Ba2HgSb2 (space group Cmc2_1), (100) surface plane, 4.9 Å thick film by hybrid DFT (HSE06) => surface energy per unit area 0.48 J/m2
AuAg3In8 (space group Pm-3m), (111) surface plane, 7.6 Å thick film by DFT (r2SCAN) => surface energy per unit area 0.58 J/m2
Pt4Ag (space group R-3m), (0001) surface plane, 11.6 Å thick film by EAM (force field) => surface energy per unit area 2.10 J/m2
Ag7Al (space group I4/mmm), (100) surface plane, 6.1 Å thick film by DFT (LDA) (remark: doubtful: it includes the strain energy of another functional's geometry) => surface energy per unit area 1.44 J/m2
ordered Zr0.5Ti0.5O2 (space group I4_1md), (110) surface plane, 7.1 Å thick film by DFT-PBEsol => surface energy per unit area 1.03 J/m2
Mg2ZnSSe2 (space group Cmc2_1), (100) surface plane, 12.3 Å thick film by hybrid DFT (HSE06) => surface energy per unit area 0.48 J/m2
Sr2CuCrO3S (space group P4/nmm), (100) surface plane, 9.7 Å thick film by r²SCAN+rVV10 (remark: doubtful: it includes the strain energy of another functional's geometry) => surface energy per unit area 1.21 J/m2
MgAgCu2 (space group I4/mmm), (100) surface plane, 7.7 Å thick film by DFT-PBEsol => surface energy per unit area 1.24 J/m2
ScW (space group P4/nmm), (110) surface plane, 9.1 Å thick film by MACE-MPA-0 (machine-learned potential) => surface energy per unit area 1.69 J/m2
Ti6WO12 (space group R-3), (10-11) surface plane, 11.3 Å thick film by DFT (r2SCAN) (remark: doubtful) => surface energy per unit area 1.08 J/m2
BaPdSi3 (space group I4mm), (100) surface plane, 8.7 Å thick film by AM05 (remark: doubtful: it includes the strain energy of another functional's geometry) => surface energy per unit area 0.92 J/m2
MoFe2B4 (space group Immm), (001) surface plane, 6.3 Å thick film by PET-OMat-S (machine-learned potential) => surface energy per unit area 2.40 J/m2
MnNi3 (space group I4/mmm), (100) surface plane, 7.0 Å thick film by vdW-DF2 (remark: not the ground state; doubtful: it includes the strain energy of another functional's geometry) => surface energy per unit area 1.74 J/m2
Sr2Pt2In (space group C2/c), (100) surface plane, 14.9 Å thick film by MACE-MPA-0 (machine-learned potential) => surface energy per unit area 0.67 J/m2
HfPd6Zn5 (space group Cmmm), (010) surface plane, 18.1 Å thick film by rev-vdW-DF2 (remark: doubtful: it includes the strain energy of another functional's geometry) => surface energy per unit area 1.59 J/m2
ordered Hg0.5Zn0.5Se (space group Cm), (010) surface plane, 10.3 Å thick film by HISS (remark: doubtful: it includes the strain energy of another functional's geometry) => surface energy per unit area 0.28 J/m2
RbMnP (space group P4/nmm), (100) surface plane, 13.4 Å thick film by DFT (r2SCAN) => surface energy per unit area 0.46 J/m2
Pd2Ni2Zn3 (space group R-3m), (10-11) surface plane, 7.0 Å thick film by DFT (r2SCAN) => surface energy per unit area 1.68 J/m2
D022 NbAl3 (space group I4/mmm), (100) surface, 5.7 Å film by vdW-DF-cx (remark: doubtful: it includes the strain energy of another functional's geometry) => surface energy per unit area 2.37 J/m2
TiSnS4 (space group P2_1/c), (010) surface plane, 9.2 Å thick film by N12 (remark: doubtful: it includes the strain energy of another functional's geometry) => surface energy per unit area -0.45 J/m2
CoNiAl3 (space group Imm2), (010) surface plane, 7.3 Å thick film by DFT-PBEsol => surface energy per unit area 1.98 J/m2
half-Heusler ZrPdGe (space group F-43m), (110) surface, 4.3 Å film by LAK (remark: doubtful: it includes the strain energy of another functional's geometry) => surface energy per unit area 1.49 J/m2
WPt2Ge3 (space group Pmc2_1), (110) surface plane, 10.1 Å thick film by HSE12s (remark: doubtful: it includes the strain energy of another functional's geometry) => surface energy per unit area 1.71 J/m2
Ti3Ru2Pt (space group P4/mmm), (110) surface, 6.6 Å film by DFT-PBEsol => surface energy per unit area 2.15 J/m2